First-principles data

We ran PBEsol on InN2Sc (space group R-3m, rhombohedral) (under biaxial strain of -1% in the (0001) plane) and found that its calculated E_gap is 0.89 eV.
We ran PET-OMat-S (machine-learned potential) on Cd2SSe (space group P-4m2) (-3% biaxial strain in the (001) plane) (remark: without LO-TO splitting) and found that its highest phonon wavenumber at q = 0 (without LO–TO splitting) is 250 1/cm.
We ran PBEsol on YCu2Lu (space group Fm-3m) and found that its density of electronic states g(E) within roughly 0.2 eV on either side of the Fermi level is 0.523 states/eV per atom, its ⟨vF⟩ is 5.354 10⁵ m/s, its shear modulus (VRH average) is 40.85 GPa, its modulus of elasticity (Hill average) is 105.3 GPa, its elastic stiffness coefficient c11 is 133.1 GPa and its elastic stiffness coefficient c12 is 57.89 GPa.
We ran PBE on CaGeMoO6 (space group P312, trigonal) (in the unit cell of SrGeMoO6) (remark: doubtful) and found that its harmonic mean of the directional hole effective masses is 2.907 m0.
When Mg2STe (space group P3m1, trigonal) (under biaxial strain of +1% in the (11-20) plane) is calculated with MACE-MPA-0+D3(BJ) (machine-learned potential), the lowest optical-branch frequency at the BZ center (negative for an imaginary mode) is 58.74 1/cm.
When CoNiAl2 (space group P4/mmm) (-3.6% biaxial strain in the (110) plane, other dimensions held) is calculated with EAM (force field), the strain energy is 31.27 meV per atom and the mean in-plane normal stress in the tension-positive convention is -11.79 GPa.
When HfO6RuSr2 (space group P4/mmm, tetragonal) is calculated with SevenNet-0 (machine-learned potential), the elastic stiffness coefficient c44 is 59.16 GPa, the Poisson's ratio νH in the Hill approximation is 0.305, the longitudinal sound velocity vl (polycrystalline) is 6.074 km/s, the isotropic aggregate VS is 3.219 km/s and the Debye temperature (elastic) is 450.6 K.
We ran rigid-ion Morse (force field) on MgO2Zn (space group P4/mmm, tetragonal) and found that its volume is 9.3 A^3/atom.